DFT results

When SnYBa2O6 (space group Fm-3m, no. 225) is calculated with r2SCAN, the L* is 31, the redness (a*) is -2, the color parameter b* is -9 and the metric chroma C*ab is 9. We ran r2SCAN on Al2MnNb6 (space group P-62m, no. 189) and found that its L* is 80, its redness (a*) is 1, its color parameter b* is 0.00 and its metric chroma C*ab is 1. We ran r2SCAN on Rh4Zr3Ca (space group R-3m, no. 166) and found that its L* is 72, its redness (a*) is 3, its color parameter b* is 6 and its metric chroma C*ab is 6. We ran r2SCAN on Sc4GeC2Sb (space group P-6m2) and found that its L* is 78, its redness (a*) is 1, its color parameter b* is 7 and its metric chroma C*ab is 7. When Sc2RhGa3 (space group Fmmm) is calculated with r2SCAN, the L* is 78, the redness (a*) is 1, the color parameter b* is 4 and the metric chroma C*ab is 4. When Sn2Ru2CeLa (space group Cm, no. 8) is calculated with r2SCAN, the L* is 75, the redness (a*) is 1, the color parameter b* is 2 and the metric chroma C*ab is 2. When RhCo3 (space group Pmm2, no. 25) is calculated with r2SCAN, the L* is 85, the redness (a*) is 0.00, the color parameter b* is 1 and the metric chroma C*ab is 1. When SnGaZn2Rh4 (space group P4/mmm, no. 123) is calculated with r2SCAN, the L* is 77, the redness (a*) is -2, the color parameter b* is 4 and the metric chroma C*ab is 4.